Simulation summary

Si(111) terminated with one Cl per outermost Si atom, etch step (*Si)3SiCl + Cl(g) → (*Si)2SiCl2 + *Si• (Cl• breaking the Si-Si back bond), surface unit cell of 1.15 nm² by r²SCAN+rVV10 => length of the Si–Cl bond formed in the reaction, in the product geometry 2.07 angstrom
polar orthorhombic (Pca21) ZrO2 with Y on 6.25% of the cation sites and Ta on 6.25% of the cation sites, stress-free, one quasi-random Zr28Y2Ta2O64 cell, single domain, axis 1 the long one and 3 along the polarization as counted from fluorite by HSE06 (remark: not checked against measurements) => elastic tensor component C44 88 GPa, elastic tensor component C55 80 GPa, elastic tensor component C66 118 GPa
wurtzite gallium nitride, Pb(Ga), μ_tot(q = +1) = 0 μB, μ_tot(q = 0) = 1 μB by DD-r²SCAN (remark: such values missed their lab check) => emission linewidth at 0 K for hole capture by the 0 charge state 0.52 eV
aqueous equilibrium [VO(OH)3] + Cl⁻ + H2O + H⁺ ⇌ [VO2Cl(H2O)3] by DLPNO-CCSD(T)/CBS//B3LYP-D4 plus ωB97M-V/SMD solvation with no outer waters and a literature proton hydration energy (remark: not checked against measurements, and ωB97M-V/SMD's mean absolute error on binding constants is 8.1 log units; a large T1 diagnostic) => log Keq at 25 °C 9.1
bare Ru(0001), reaction HfCl4 → HfCl3* + Cl* at a full inhibitor layer of ethanethiol (bound by EtSH → C2H5S* + ½ H2; 6.3 per nm²), 1.57 nm² cell, gas at 10 Pa by transition-state theory on rev-vdW-DF2//r²SCAN+rVV10 (remark: not checked against measurements; a higher saddle may lie on the way; from a constrained structure, not a true saddle; the inhibitors move aside, over an unknown barrier; with estimated vibrations) => log10[k(250 °C)/s⁻¹] for the adsorbed precursor state reacting -17.9
adsorbed HCN on Si-terminated C54-TiSi2(111) by detailed balance with unit sticking on optB88-vdW//rev-vdW-DF2 (remark: the same calculation in rev-vdW-DF2 missed its lab check on binding energies) => log10(k_des/s⁻¹) at 200 °C 0.1, log10(k_des/s⁻¹) at 300 °C 3.1, log10(k_des/s⁻¹) at 400 °C 5.2
IGZO [P2/m], W(In)–Vac(Ga), Ga and Zn ordered in rows, charge +1, spin 1/2, on the In site with 6 O at a mean 2.19 Å, about C1 symmetry, nucleus: Zn with 4 O at 1.94 to 2.00 Å, 1.97 Å from the atom with the most spin by r²SCAN on HSE06 geometries (remark: not fully relaxed; the isotropic part lacks core polarization) => a_iso(⁶⁷Zn) -18.9 MHz, b(⁶⁷Zn) (hyperfine convention A∥ = a + 2b) -2.83 MHz
ruthenium aluminide [Pm-3m], free-standing (110) slab, 1.9 nm thick,, 9 atomic planes, ordered array of 7.9 F adatoms per nm² on the upper surface by r²SCAN => density of states at the Fermi energy per conductor atom 0.825 states/(eV atom)
amorphous ternary oxide containing indium and gallium in a mole ratio of 1 to 5, O atom (bonded to 1 In and 2 Ga; 2.95 Å from the defect) at interstitial H (charge -1; as a hydroxyl; nearest metals Ga at 2.5 Å, Ga at 2.5 Å, Ga at 2.7 Å, Ga at 3.0 Å and Ga at 3.1 Å) by r²SCAN (remark: not checked against measurements; a learned potential made the glass; metals trap two of the electrons, and in HSE06 such forms are almost never as stable as charge +1; includes a lasting rearrangement of the glass; without the cell's charged background, about 0.2 eV higher per unit of positive charge; with the core hole its sign may differ) => initial-state contribution to the O 1s binding energy shift from the average over O atoms in the defect-free film -0.18 eV, initial-state ΔBE(O 1s) vs. the same atom without the defect -0.68 eV
surface reaction CO2_ads → CO_ads + O_ads on NiSi(111), Ni/Si termination by RPBE//rev-vdW-DF2 (remark: not checked against measurements) => energy change of the surface reaction, each species adsorbed on its own -0.59 eV
gas-phase reaction TeH(NiPr2) → Te + HNiPr2 by PBE0-D3(BJ) => transition-state imaginary wavenumber (magnitude) 1432 cm-1, dTS(Te-H), breaking bond 1.736 angstrom, dTS(Te-N), breaking bond 2.172 angstrom, r‡(N···H), forming 1.555 angstrom
SiOCH model surface of methylated a-SiO2 (2.8 Si-CH3/nm², 1.4 OH/nm²), reaction [C4H10O3Si]H* + RuO4 → [C4H10O3Si]ORuO2(OH)* at a full inhibitor layer of butyltrihydroxysilane (bound by Si(nBu)(OH)3 → SiC4H11O3* + H*; 2.8 per nm²), supercell area 1.45 nm², p_gas = 10 Pa by transition-state theory on r²SCAN+rVV10 (remark: not checked against measurements; an unconfirmed saddle; one patch of a glass that a learned potential made; the slab may have a lower form; with estimated vibrations) => activation energy for reaction out of the adsorbed state from the Arrhenius equation at 250 °C 0.91 eV, log₁₀ of the Arrhenius prefactor for the surface reaction starting from the adsorbed state, in s⁻¹, at 250 °C 12.4, log10[k(250 °C)/s⁻¹] for the adsorbed precursor state reacting 3.6, base-10 logarithm of the reverse rate coefficient in s⁻¹ at 250 °C 0.2, log10(r_fwd / s⁻¹) per site at 250 °C, reverse reaction neglected -3.6
vacant O site in amorphous In–Ga–Zn oxide (In:Ga:Zn = 2:3:1), independent structural model 3 with 174 atoms by HSE06 + transition-state theory with r²SCAN prefactors (remark: a learned potential made the glass; not checked against measurements) => activation energy of the defect's diffusivity at charge +2, 100 to 400 °C 1.32 eV, log10 of the Arrhenius prefactor of the diffusivity in cm²/s for charge +2 between 100 and 400 °C -2.8
hydroxylated monoclinic ZrO2(-111), with 4.5 bridging OH per nm², reaction O-H* + Ru(EtCp)2 → O-Ru(EtCp)* + EtCpH (Ru(EtCp)2 = bis(ethylcyclopentadienyl)ruthenium) at a full inhibitor layer of butanal (bound by butanal + H* → C4H9O*; 3.0 per nm²), less one molecule per cell,, 1.33 nm² cell by r²SCAN+rVV10 (remark: an unconfirmed saddle) => transition-state H–C distance (reacting atoms) 1.09 angstrom, transition-state Ru–O distance (reacting atoms) 2.61 angstrom, transition-state O–H distance (reacting atoms) 2.17 angstrom, rTS(Ru–C), shortest of 5 reacting contacts 2.15 angstrom, reacting Ru-C distance at the transition state, longest of 5 2.64 angstrom
Ge on Sn's site in free-standing monolayer SnO by dielectric-dependent range-separated hybrid r²SCAN (remark: the defect holds the carrier little better than the perfect sheet does; such values missed their lab check) => ε(0/−1) − Ev 4.59 eV, Ec − ε(0/−1) 1.03 eV, charge-state transition energy E(0/-1) on the absolute vacuum scale -2.47 eV
the gas-phase dissociative electron attachment e⁻ + ZnF(acac) → Zn(acac) + F⁻, acac: acetylacetonato by ωB97M-V//ωB97X-D3(BJ) (remark: not checked against measurements) => thermochemical threshold at 0 K 1.99 eV
*CH3CHC(O)CHCHCHC → *CH2CHC(O)CHCHCHC + *H over Rh(111) by RPBE//rev-vdW-DF2 => forward activation barrier from the adsorbed reactant 0.80 eV
clean Si(001)-2×1 with a single Sn atom at the nearest non-bonded equivalent surface site, reaction PH3(g) → PH2* + H* (dissociative adsorption) at the two atoms of one dimer (bare Si and bare Si), surface cell area 2.36 nm² by transition-state theory on rev-vdW-DF2//r²SCAN+rVV10 (remark: r2SCAN+rVV10 missed its lab check on barriers) => base-10 logarithm of the per-site rate (s⁻¹, per free site) of barrier crossing from the gas at 1 Torr and 400 °C 4.8, base-10 logarithm of the per-site rate (s⁻¹, per free site) of barrier crossing from the gas at 1 Torr and 600 °C 4.3, base-10 logarithm of the per-site rate (s⁻¹, per free site) of barrier crossing from the gas at 1 Torr and 800 °C 4.0, base-10 logarithm of the per-site rate (s⁻¹, per free site) of barrier crossing from the gas at 1 Torr and 1000 °C 3.8
amorphous In-Ga-Zn oxide (In:Ga:Zn = 1:1:2), O atom (bonded to 2 In and 1 Ga; 3.49 Å from the defect) at interstitial H (charge -1; as H on metal; nearest metals Zn at 1.5 Å, In at 2.0 Å, In at 3.3 Å, Zn at 3.6 Å and In at 3.7 Å) by LAK on r²SCAN geometries (remark: such values missed their lab check; a learned potential made the glass; usually not the lowest form at this charge; includes a lasting rearrangement of the glass) => ¹⁷O quadrupolar coupling constant C_Q 4.88 MHz
reaction cyclo[CH2CH2CHCHCH]* → CpH* + H* on N-terminated ε-TaN(10-11) by rev-vdW-DF2 (remark: the barrier may be too low, as DFT didn't follow the whole path) => dTS(C-H), breaking bond 1.60 angstrom, magnitude of the imaginary frequency at the transition state in the rigid-slab approximation 561 cm-1, Q_ads^TS (Bader, net) -0.54 e, ZPVE correction to the forward barrier height -0.10 eV
Rh vacancy on the Al-terminated (210) surface of CsCl-type RhAl, without reconstruction, thermodynamically most stable termination by PBEsol (remark: the same calculation in r2SCAN missed its lab check on pure metals' adatoms) => barrier height for migration along the [001] direction 1.94 eV, sum of formation and migration energies for diffusion along [001], stoichiometric composition at 300 °C 2.87 eV
gas-phase dissociative ionization e⁻ + Sn(NEtMe)2 → Sn(NEtMe)⁺ + NEtMe + 2 e⁻ by r²SCAN-D4//ωB97X-D3(BJ) (remark: not checked against measurements) => thermochemical threshold at 0 K 8.51 eV
C14 Laves phase CsNa2 [P63/mmc], r2SCAN structure by PBEsol + Boltzmann transport with a constant relaxation time (remark: the same calculation in r2SCAN missed its lab check on Hall coefficients for a constant mean free path) => ordinary RH at 295 K (H ∥ a, low-field limit, negative if electron-like) -10.1 ×10⁻¹⁰ m³/C, low-field ordinary Hall coeff. (295 K, B ∥ c, n-type negative) 1.82 ×10⁻¹⁰ m³/C, directional mean of the ordinary Hall coefficient for ωcτ ≪ 1 at 295 K (RH < 0 for electrons) -6.10 ×10⁻¹⁰ m³/C
amorphous HfO2 with 6.7×10¹⁴ OH/cm², reaction O-[C3H9Si]* + Hf(NMe2)4 → O-Hf(NMe2)3* + [C3H9Si]NMe2 (Hf(NMe2)4 = tetrakis(dimethylamido)hafnium) at a full inhibitor layer of chlorotrimethylsilane (bound by SiMe3Cl + H* → SiC3H9* + HCl; 2.5 per nm²), supercell area 1.19 nm², p_gas = 10 Pa by transition-state theory on optB88-vdW//r²SCAN+rVV10 (remark: not checked against measurements; an unconfirmed saddle; one patch of a glass that a learned potential made; other bonds change too; with estimated vibrations) => log10[k(250 °C)/s⁻¹] for the adsorbed precursor state reacting -10.9